formula & symmetry & system & experiment & functional & remark & result \\
\hline
rhombohedral Ga2Al2BP5 & #160 & - & - & PET-OMat-S (machine-learned potential) & - & volume per atom 19.0 Å³/atom \\
Ruddlesden-Popper Ba2ZrO4 & #139 & ε_biax = -3% in the (001) plane & - & r2SCAN & - & lowest zone-center optical phonon frequency (negative if imaginary) 92.40 1/cm; ε_∞ (isotropic average) 4.186; orientationally averaged refractive index in the long-wavelength limit 2.046; n_e − n_o 0.004 \\
monoclinic ZnGePAs & #8 & - & - & HSE06 & - & density of states N(E) averaged over approximately E_F ± 0.4 eV 0.038 states/eV per atom \\
monoclinic In6Sb3Te2Se & #12 & constrained to the Y6Sb3Te2Se lattice & - & HSE06 & - & density of states N(E) averaged over approximately E_F ± 0.4 eV 0.302 states/eV per atom \\
tetragonal CsLiCdSe2 & #119 & - & - & PBEsol & - & low-frequency dielectric constant 10.6 \\
hexagonal HfZr2B6 & #191 & - & - & OFR2 & - & volume per atom 10.1 Å³/atom \\
η-Mn3N2 & I4/mmm & -1.6% uniaxial strain along [001] & - & HSE06 & - & total magnetic moment per atom 0.00 μB per atom \\
hexagonal ordered Cu3Sn0.5Ge0.5 & #187 & - & - & PBEsol & - & density of states N(E) averaged over approximately E_F ± 0.2 eV 0.271 states/eV per atom \\
trigonal ZrTiNbN3 & #149 & - & - & optB86b-vdW & - & calculated band gap 0.00 eV \\
rhombohedral CsNa2P & #160 & - & - & r2SCAN & - & volume per atom 34.9 Å³/atom \\
monoclinic BaNb2O6 & #12 & - & - & PBEsol & without LO-TO splitting & highest Γ-point phonon frequency 835 1/cm \\
rhombohedral ordered Mg0.4Cd0.6S & #160 & - & - & r2SCAN & - & crystal density 3.734 g/cm³; ⟨d_NN⟩ 2.487 angstrom; cell parameter a 4.097 angstrom; length of lattice vector c 50.13 angstrom; avg. NN distance at the S site (4 neighbors) 2.509 angstrom \\
orthorhombic Sc2Al3AgSe8 & #44 & - & - & PBEsol & - & VRH shear modulus G 21.42 GPa; E_Hill 58.20 GPa; frequency of the highest optical mode at Γ in the computed cell 349.6 1/cm; ΔE_mix vs. F-43m Sc5AgSe8 and F-43m Al5AgSe8 14.34 meV per atom; Poisson's ratio from the Hill-averaged bulk and shear moduli 0.358; v_L (polycrystal) 4.522 km/s \\
LaScPt2 & Amm2 & - & - & optB86b-vdW & doubtful: it includes the strain energy of another functional's geometry & formation energy -1.12 eV atom⁻¹ \\
tetragonal MnAlSi & #107 & - & - & BEEF-vdW & - & VRH shear modulus G 139.3 GPa; E_Hill 329.7 GPa; elastic stiffness constant C11 313.5 GPa; elastic stiffness constant C12 104.4 GPa; elastic stiffness constant C13 110.4 GPa \\
monoclinic BaHfAs2O8 & #12 & - & - & LDA & doubtful: it includes the strain energy of another functional's geometry & formation energy -2.45 eV atom⁻¹ \\
tetragonal ordered Mg0.5Cd0.5Se & #115 & - & - & HSE06 & - & cell parameter a 4.285 angstrom; length of lattice vector c 12.05 angstrom; crystal density 4.423 g/cm³; ⟨d_NN⟩ 2.609 angstrom \\
monoclinic ordered HgBr1.5I0.5 & #8 & - & - & HSE06+D3 & - & volume per atom 37.4 Å³/atom \\
monoclinic MnPt2Ni2 & #12 & - & - & PBEsol+SOC & - & density of states N(E) averaged over approximately E_F ± 0.4 eV 1.324 states/eV per atom; largest local magnetic moment (spin contribution) 3.298 μ_B; largest magnitude of the atomic orbital moment μ_L 0.038 μ_B \\
orthorhombic TiLiB & #63 & - & - & r2SCAN & - & crystal density 2.715 g/cm³; ⟨d_NN⟩ 2.275 angstrom; cell parameter a 3.289 angstrom; unit cell dimension b 16.37 angstrom; length of lattice vector c 2.982 angstrom; avg. NN distance at the Li site (10 neighbors) 2.908 angstrom \\
TaPt8 & I4/mmm & - & - & GFN1-xTB (tight binding) & - & volume per atom 16.6 Å³/atom \\
monoclinic Si2Ge3C & #8 & - & - & LDA & - & volume per atom 17.2 Å³/atom \\
Ta2NbW5 & Pmm2 & - & - & LDA & - & density of states N(E) averaged over approximately E_F ± 0.2 eV 0.821 states/eV per atom \\
rhombohedral CaCu4Sb2 & #166 & - & - & PBEsol & without LO-TO splitting & highest Γ-point phonon frequency 203 1/cm \\
monoclinic ordered Sr0.5Ca0.5I2 & #10 & - & - & HSE06+D3 & - & volume per atom 44.8 Å³/atom \\
tetragonal SnS2 & #140 & - & SnS2 (P-3m1): formation enthalpy -153.6 kJ/mol (298 K) & HSE06 & - & formation energy -0.15 eV atom⁻¹ \\
orthorhombic Mg2WO5 & #63 & - & - & PBEsol & doubtful: two programs disagree under PBEsol & lowest zone-center optical phonon frequency (negative if imaginary) 20.97 1/cm \\
cubic TiCo4Ga & #216 & constrained to the LuCo4Ga lattice & - & LDA (VWN) & - & density of states N(E) averaged over approximately E_F ± 0.2 eV 1.544 states/eV per atom; spin polarisation in the vicinity of the Fermi level -49.11 %; largest local magnetic moment (spin contribution) 1.119 μ_B \\
Ga4AlN2As3 & R3m & +1% biaxial strain in the (0001) plane, other dimensions held & - & r2SCAN & - & ⟨d_NN⟩ 2.156 angstrom; smallest first-neighbour distance of aluminum 1.874 angstrom; longest Al bond length in the first coordination shell 1.874 angstrom \\
tetragonal Li2Pd3Zn & #123 & - & - & MACE-MPA-0 (machine-learned potential) & without LO-TO splitting & highest Γ-point phonon frequency 386 1/cm \\
rhombohedral K3ScCl6 & #148 & - & - & PBEsol & without LO-TO splitting & highest Γ-point phonon frequency 286 1/cm \\
Ca2NBr & R-3m & - & - & HSE06 & - & calculated band gap 3.56 eV \\